| Compound | Symmetry | Case | Functional | Result |
|---|---|---|---|---|
| NiVO4 | Imma | +1.2% biaxial strain in the (001) plane | r2SCAN meta-GGA | unit-cell edge length a 5.768 Å; lattice parameter b 6.193 Å; lattice constant c 6.668 Å; ρ 4.841 g/cm^3; average nearest-neighbor distance 1.797 Å; minimum first-shell distance around Ni 1.891 Å |
| PtCu5Al4 | P3m1 | biaxial ε∥ = -1.2%, (0001) plane | r2SCAN meta-GGA | unit-cell edge length a 2.679 Å; lattice constant c 21.41 Å; ρ 7.746 g/cm^3; average nearest-neighbor distance 2.572 Å; minimum first-shell distance around Al 2.532 Å; maximum first-shell Al–neighbour separation r_max 2.874 Å |